crystal & symmetry & system & theory & remark & result \\
\hline
4H-SiC & P63mc, no. 186 & Al–Al complex (Al(Si)–Al(Si)), 4H polytype, charge -1, spin 1/2, on the hexagonal site of Si and the hexagonal site of Si, about Cs symmetry, nucleus: Si with 4 C at 1.83 to 1.90 Å, 1.83 Å from the atom with the most spin, mean of 2 alike & DD-PBE0 on HSE06 geometries & the isotropic part lacks core polarization & isotropic part of the ²⁹Si hyperfine tensor 16.8 MHz; ²⁹Si anisotropic hyperfine parameter b (with A∥ = a + 2b) -0.11 MHz \\
pristine monoclinic HfO2(-111) & - & surface O atom (bonded to 3 Hf, and to Zr of the adsorbate; 0.4 Å below the adsorbate-free surface's top heavy atom) beside intact adsorbed ZrCp(NMe2)3, coverage 0.76 per nm² & r²SCAN on r²SCAN+rVV10 geometries & - & Bader effective charge of oxygen in the ground state -1.37 e; Bader charge on O in the core-hole state, including the charge of the hole -0.83 e \\
otherwise clean Si(001)-2×1 & - & reaction CH3* + H* → CH4(g) (recombinative desorption) at facing atoms of two dimer rows (Ge-CH3 and Ge-H), 2.36 nm² cell & r²SCAN+rVV10 & not checked against measurements; a bare dimer is flat rather than buckled in some state; a state with two lone dangling bonds may have a lower, spin-polarized form; includes a rearrangement after desorption; its electronic state is in doubt & energy required to desorb the gaseous product -0.33 eV \\
h-BN & - & C–N complex (C(B)–N(B)), at the measured lattice, charge 0, spin 1/2, about C1 symmetry, nucleus: N with 2 N at 1.40 to 1.41 Å, part of the defect and with the most spin & HSE06 & - & net p-electron spin within the atom's projector augmented-wave sphere 0.499 electrons \\
CO2 on the fluorinated (111) surface of bixbyite Y2O3 carrying 3.1 bridging F atoms per nm² & - & coverage 0.52 per nm², intact & r²SCAN+rVV10 & - & length of the shortest adsorbate-to-surface C-Y bond 2.82 angstrom; length of the shortest adsorbate-to-surface O-Y bond 2.41 angstrom; length of the shortest adsorbate-to-surface C-O bond 1.39 angstrom; largest C-O bond length change upon adsorption 0.101 angstrom \\
non-crystalline In–Ga–Zn oxide with [In]:[Ga]:[Zn] = 2:3:1 & - & O atom (bonded to 3 Ga; 3.43 Å from the defect) at an O vacancy holding two H (charge +2; as one H on metal and a hydroxyl; the missing O was bonded to 2 In and 2 Ga; nearest metals Ga at 1.9 Å, Ga at 2.4 Å, In at 2.5 Å, In at 3.0 Å and In at 3.4 Å) & LAK on r²SCAN geometries & such values missed their lab check; a learned potential made the glass & ¹⁷O NMR quadrupolar coupling parameter C_Q 4.26 MHz \\
β-Ga2O3 & C2/m, no. 12 & Li–vacancy complex (Li(Ga)–V(O)), on the Ga site with 6 O neighbours at a mean 2.00 Å and the O site with 3 Ga neighbours at a mean 1.87 Å, net spin 1 μB at charge -1 and 0 μB at charge -2, in a metastable form at charge -1 & HISS & one charge is never the lowest (negative U) & ΔQ (-1/-2) 3.45 amu^½ Å; ΔR_max between charge states -1 and -2 0.26 angstrom \\
loss of one F atom from adsorbed SiF3CH3 to the Pt(111) surface, leaving SiF2CH3* and F* & - & - & RPBE//rev-vdW-DF2 & not checked against measurements & reaction energy with each species adsorbed separately 1.42 eV \\